{"formula": "AgCu2NbSe4", "sg": "P-42m", "xc": "HSE06 with spin-orbit coupling", "overall share of the conduction edge's spins on one axis in HSE06 [%]": 50, "excess of the least direct gap over the band gap with spin-orbit coupling in HSE06 [eV]": 0.69, "valley splitting of the valence edge in HSE06 [meV]": 0.000, "share of Rashba's pattern in the conduction edge's spins in HSE06 [%]": 0.00, "share of Rashba's pattern in the valence edge's spins in HSE06 [%]": 0.00}